Simulation summary

La6SnO12 in P-1 by r²SCAN -> mean Bader charge on lanthanum atoms 2.14 e, mean Bader charge on tin atoms 2.53 e, mean Bader charge on oxygen atoms -1.28 e
TiPt6Sb in #123 by r²SCAN -> mean Bader charge on titanium atoms 1.71 e, mean Bader charge on platinum atoms -0.44 e, mean Bader charge on antimony atoms 0.92 e
Ca3Au9In2 in #71 by r²SCAN -> mean Bader charge on calcium atoms 1.48 e, mean Bader charge on gold atoms -0.65 e, mean Bader charge on indium atoms 0.69 e
K2TlLaI6 in #146 by r²SCAN+rVV10 -> mean Bader charge on potassium atoms 0.84 e, mean Bader charge on thallium atoms 0.62 e, mean Bader charge on lanthanum atoms 1.90 e, mean Bader charge on iodine atoms -0.70 e
CaY4Pd5 in #123 by r²SCAN -> mean Bader charge on calcium atoms 1.34 e, mean Bader charge on yttrium atoms 1.65 e, mean Bader charge on palladium atoms -1.59 e
C16H13BrO2 in #4 by r²SCAN+rVV10 -> mean Bader charge on carbon atoms 0.10 e, mean Bader charge on hydrogen atoms 0.07 e, mean Bader charge on oxygen atoms -1.20 e, mean Bader charge on bromine atoms -0.04 e
Rh7Ga in #225 by r²SCAN -> mean Bader charge on rhodium atoms -0.11 e, mean Bader charge on gallium atoms 0.74 e
Hf2ZrN in #52 by r²SCAN -> mean Bader charge on hafnium atoms 0.58 e, mean Bader charge on zirconium atoms 0.83 e, mean Bader charge on nitrogen atoms -1.99 e
Ti2Sn in Cmcm by r²SCAN -> mean Bader charge on titanium atoms 0.76 e, mean Bader charge on tin atoms -1.52 e
Sc4Ag2GaAl in R-3m by r²SCAN -> mean Bader charge on scandium atoms 1.48 e, mean Bader charge on silver atoms -1.46 e, mean Bader charge on gallium atoms -1.77 e, mean Bader charge on aluminum atoms -1.22 e
Ag2NCl3 in #12 by r²SCAN+rVV10 -> mean Bader charge on silver atoms 0.76 e, mean Bader charge on nitrogen atoms -0.01 e, mean Bader charge on chlorine atoms -0.50 e
PuPd6Hg in P4/mmm by r²SCAN -> mean Bader charge on plutonium atoms 1.48 e, mean Bader charge on palladium atoms -0.26 e, mean Bader charge on mercury atoms 0.10 e
C14H12BrNO2 in #7 by r²SCAN+rVV10 -> mean Bader charge on carbon atoms 0.18 e, mean Bader charge on hydrogen atoms 0.11 e, mean Bader charge on oxygen atoms -1.19 e, mean Bader charge on nitrogen atoms -1.32 e, mean Bader charge on bromine atoms -0.10 e
BaLaMnSe3 in #63 by r²SCAN+rVV10 -> mean Bader charge on barium atoms 1.43 e, mean Bader charge on lanthanum atoms 1.68 e, mean Bader charge on manganese atoms 0.83 e, mean Bader charge on selenium atoms -1.31 e
Sc7As2Te2 in #44 by r²SCAN -> mean Bader charge on scandium atoms 1.12 e, mean Bader charge on arsenic atoms -2.23 e, mean Bader charge on tellurium atoms -1.70 e
YCo2AlC in Cmcm by r²SCAN -> mean Bader charge on yttrium atoms 1.80 e, mean Bader charge on cobalt atoms -1.04 e, mean Bader charge on aluminum atoms 1.54 e, mean Bader charge on carbon atoms -1.25 e
Rh5Zn6 in #71 by r²SCAN -> mean Bader charge on rhodium atoms -0.52 e, mean Bader charge on zinc atoms 0.43 e
Sc3IrO7 in C2221 by r²SCAN -> mean Bader charge on scandium atoms 2.13 e, mean Bader charge on iridium atoms 2.12 e, mean Bader charge on oxygen atoms -1.22 e
Se2O2F2 in #5 by r²SCAN+rVV10 -> mean Bader charge on selenium atoms 1.66 e, mean Bader charge on oxygen atoms -1.02 e, mean Bader charge on fluorine atoms -0.64 e
Y6BiTe5 in C2/m by r²SCAN+rVV10 -> mean Bader charge on yttrium atoms 1.64 e, mean Bader charge on bismuth atoms -1.81 e, mean Bader charge on tellurium atoms -1.61 e
Rb2CuMnCl5 in #36 by r²SCAN+U+rVV10 -> mean Bader charge on rubidium atoms 0.86 e, mean Bader charge on copper atoms 0.62 e, mean Bader charge on manganese atoms 1.45 e, mean Bader charge on chlorine atoms -0.76 e
BaV2O2F8 in P-1 by r²SCAN+rVV10 -> mean Bader charge on barium atoms 1.79 e, mean Bader charge on vanadium atoms 2.45 e, mean Bader charge on oxygen atoms -0.69 e, mean Bader charge on fluorine atoms -0.66 e
VFe4Zn in F-43m by r²SCAN -> mean Bader charge on vanadium atoms 0.95 e, mean Bader charge on iron atoms -0.25 e, mean Bader charge on zinc atoms 0.03 e
Y2Al2Sn in #65 by r²SCAN -> mean Bader charge on yttrium atoms 1.40 e, mean Bader charge on aluminum atoms -0.73 e, mean Bader charge on tin atoms -1.33 e
BaNiZn2 in #63 by r²SCAN -> mean Bader charge on barium atoms 1.11 e, mean Bader charge on nickel atoms -0.60 e, mean Bader charge on zinc atoms -0.25 e
Y3NCl6 in #2 by r²SCAN -> mean Bader charge on yttrium atoms 2.13 e, mean Bader charge on nitrogen atoms -1.80 e, mean Bader charge on chlorine atoms -0.77 e
Sr3Ni4Cu2P6 in #71 by r²SCAN -> mean Bader charge on strontium atoms 1.41 e, mean Bader charge on nickel atoms 0.06 e, mean Bader charge on copper atoms 0.22 e, mean Bader charge on phosphorus atoms -0.82 e
Na2BaV2O7 in #155 by r²SCAN -> mean Bader charge on sodium atoms 0.90 e, mean Bader charge on barium atoms 1.69 e, mean Bader charge on vanadium atoms 2.25 e, mean Bader charge on oxygen atoms -1.14 e
Na2Au3Si2 in #12 by r²SCAN -> mean Bader charge on sodium atoms 0.83 e, mean Bader charge on gold atoms -0.82 e, mean Bader charge on silicon atoms 0.40 e
Sr2Fe2Ge2N in #12 by r²SCAN -> mean Bader charge on strontium atoms 1.39 e, mean Bader charge on iron atoms 0.42 e, mean Bader charge on germanium atoms -1.06 e, mean Bader charge on nitrogen atoms -1.52 e
Nd2CoGe2 in #12 by r²SCAN -> mean Bader charge on neodymium atoms 1.33 e, mean Bader charge on cobalt atoms -0.31 e, mean Bader charge on germanium atoms -1.17 e
NiSc6S4 in #63 by r²SCAN -> mean Bader charge on nickel atoms -2.52 e, mean Bader charge on scandium atoms 1.50 e, mean Bader charge on sulfur atoms -1.62 e